First-principles data

We ran r2SCAN meta-GGA on substitutional Cu on the Si site in silicon dioxide (P6₃22, #182) (sublattice concentration 1/12) and found that its substitutional energy is 10.87 eV.